Formula	Symmetry	System	Theory	Remark	Result
TaPd2	Immm	(001) plane strained biaxially by +2.4%	MS2	doubtful: the average over energy may be far from the value at the Fermi level itself, and can even change the other way	density of states within about 0.2 eV of the Fermi energy 0.617 states/eV per atom
BaLaZn2Ge2	P-3m1	-	DFT (PBEsol)	-	average volume per atom 24.4 Å3/atom
Ge2SeS	Cm	-	mBEEF	doubtful	me* 0.32 m_0
Zr2Nb2CN	P2/m	-	SevenNet-0 (machine-learned potential)	-	Voigt–Reuss–Hill shear modulus 52.39 GPa; Young's modulus (Voigt–Reuss–Hill average) 142.2 GPa; Poisson's ratio νH in the Hill approximation 0.357; longitudinal wave velocity of the polycrystalline aggregate 5.762 km/s; transverse elastic wave velocity in the polycrystal 2.715 km/s; Debye temperature ΘD from the average sound velocity 366.0 K